Simulation summary

At the PBE level, LaYS<sub>3</sub> (space group P3m1) shows a lattice constant a of 4.522 Å and a lattice parameter c of 7.107 Å.

According to PBE, Nb substituting for Ta in TaNi3 (space group Pmmn) (1 in 8) has an electronic DOS in a window of about ±0.4 eV centered on the Fermi energy of 0.642 states/eV per atom.

According to r2SCAN, Th<sub>3</sub>Al<sub>2</sub> (space group P4/mbm) has a lattice constant a of 8.595 Å and a lattice parameter c of 3.731 Å. When it is measured, a = 8.125, c = 4.217 Å (U3Si2 type).

At the BLYP level, LiNiOS (space group P3m1) shows an electronic DOS in a window of about ±0.2 eV centered on the Fermi energy of 0.667 states/eV per atom and a ⟨v<sub>F</sub>⟩ of 2.573 10⁵ m/s.

At the PW91 level, MgZn3O4 (space group Pm-3m) shows a formation energy of -1.69 eV atom⁻¹.

At the r2SCAN level, the (11-20) facet of ferroelectric LiNbO<sub>3</sub> (space group R3c) (slab thickness = 5.2 Å) shows an ionization potential (IP) of 7.08 eV.

At the PET-OMat-S (machine-learned potential) level, As on the Ge site in ordered Ge<sub>0.2</sub>Si<sub>0.8</sub> (space group C2/m) (site fraction 1/6) shows an energy of substitution of 0.30 eV.

According to PBEsol, Co<sub>3</sub>RhAg<sub>2</sub>Cu<sub>2</sub> (space group P1) has a volumetric mass density of 10.14 g cm⁻³, a mean nearest-neighbor separation of 2.486 Å, a lattice constant a of 4.495 Å, a lattice constant b of 5.242 Å, a lattice parameter c of 5.300 Å and an average distance between Co and its 12 nearest neighbours of 2.608 Å.

According to MEAM (force field), the (10-10) surface of PtCu5 (space group P-3m1) (6.8 Å film) has an E<sub>surf</sub> of 1.40 J/m^2.

According to r2SCAN, a sheet of Bi2Sb2SeTe2S3 has a theoretical widest gap in the density of states around E<sub>F</sub> of 0.651 eV and a theoretical gap between the highest occupied and lowest unoccupied levels of 0.651 eV.

According to r2SCAN, the (001) facet of MoSi2-type Ti<sub>2</sub>Zn (slab thickness = 21.4 Å) (remark: doubtful: it includes the strain energy of another functional's geometry) has an E<sub>surf</sub> of 2.51 J/m^2.

According to PBEsol, Sc<sub>3</sub>Al<sub>2</sub>InN<sub>6</sub> (space group Cm) has an average distance between In and its 6 nearest neighbours of 2.290 Å and an average distance between Al and its 6 nearest neighbours of 2.112 Å.

At the PET-OMat-S (machine-learned potential) level, a neutral missing Se atom (next to 3 Mo) in ordered W<sub>0.5</sub>Mo<sub>0.5</sub>Se<sub>2</sub> (space group P-6m2) (24-atom supercell, elemental reference states) (remark: doubtful: it includes the strain energy of another functional's geometry) shows a defect formation energy of 2.72 eV.

At the PBEsol level, a neutral Ta-on-Mo antisite in TaMoN2 (space group P-6m2) (36-atom cell, from the pure elements) shows a defect formation energy of -1.96 eV.

At the r2SCAN+D4+SOC level, the (10-10) facet of NaHg<sub>2</sub> (space group P6/mmm) (slab thickness = 13.4 Å) shows a WF of 3.88 eV.

According to PBE, a neutral missing As atom in cubic BAs (space group F-43m) (54 atoms/cell) (remark: doubtful) has a net spin magnetization integrated over the cell of 0.925 μB.

At the PBE level, a film, in (001) orientation, of HfNi (approximately 10 Å thick, with Ti on the outermost Hf sites) shows a mean nearest-neighbor separation of 2.518 Å, a distance between the outermost atomic planes of 7.939 Å and a first-neighbor distance from a substitutional site to the film's host atoms of 2.417 Å.

At the PBEsol level, NaLiTaNbO<sub>6</sub> (space group C2) shows a V/N of 12.9 A^3/atom.

At the PBEsol level, the (010) facet of Zr<sub>2</sub>Ti<sub>2</sub>CrN<sub>5</sub> (space group Immm) (slab thickness = 4.4 Å) shows a magnetic moment per atom of 0.24 μB/atom.

According to r2SCAN, a sheet of Sn3GeTe2S2Se4 (remark: doubtful) has a WF of 5.09 eV.

According to r2SCAN, In3GaN4 (space group Pm) has a theoretical energy band gap of 0.36 eV.

According to LDA, a 2D form of skippenite (Bi<sub>2</sub>Se<sub>2</sub>Te) (space group R-3m) (2L) has an ionization potential (IP) of 5.72 eV.

At the HSE06@PBE level, the (111) facet of Cs<sub>2</sub>TeCl<sub>6</sub> (space group Fm-3m) (slab thickness = 17.4 Å) shows a theoretical direct gap E<sub>g</sub>,dir of 3.339 eV.

According to PBEsol, AgPd<sub>2</sub>AuSn<sub>2</sub> (space group P-3m1) has an electronic DOS in a window of about ±0.2 eV centered on the Fermi energy of 0.272 states/eV per atom.

At the PBEsol level, P on the Te site (site 5 of 6) in a sheet of InSb<sub>3</sub>Te<sub>6</sub> (x_P = 16.7%) (remark: doubtful) shows a WF of 5.11 eV.

At the PW91 level, Ni on the Co site (site 1 of 3) in Co<sub>5</sub>Pd<sub>2</sub> (space group R-3m) (x_Ni = 20%) shows an electronic DOS in a window of about ±0.4 eV centered on the Fermi energy of 1.211 states/eV per atom, a spin polarisation in the vicinity of the Fermi level of -67.87 %, a net spin magnetization integrated over the cell of 8.246 μB and a maximum local spin moment of 1.801 μB.

At the r2SCAN level, vanadium on the Ti site in Pb<sub>2</sub>ZrTiO<sub>6</sub> (space group P4mm) (site fraction 1/4) shows a net spin magnetization integrated over the cell of 1 μB and a maximum local spin moment of 0.698 μB.

According to rev-vdW-DF2, a neutral missing Bi atom (site 2 of 2) in GeBi<sub>4</sub>Te<sub>7</sub> (space group P-3m1) (36-atom supercell, elemental reference states) (remark: doubtful) has a defect formation energy of 2.63 eV.

According to PBEsol, Zn substituting for Ag (site 3 of 4) in AgAl (space group Pm) (under +1.5% of biaxial strain in the (001) plane, 6.25% Zn) has a lattice constant a of 5.660 Å, a lattice constant b of 2.981 Å, a lattice parameter c of 7.836 Å, a doped-site bond distance d<sub>avg</sub>, averaged over the 12 nearest neighbours of 2.841 Å and a change in average atomic volume of 0.484 %.

At the AM05 level, a film, in (10-10) orientation, of ZnTe (thickness ≈ 7 Å) shows an ionization potential (IP) of 5.16 eV.

According to HSE06, the (010) surface of HfTiO4 (space group Pc) (15.8 Å film) has an EA of 4.12 eV.

At the r2SCAN level, the (100) facet of WMo<sub>2</sub> (space group Fmmm) (slab thickness = 4.7 Å) shows a mean nearest-neighbor separation of 2.578 Å, a height difference between the highest and lowest nuclei in the film of 2.974 Å and a minimum nearest-neighbour distance of 2.507 Å.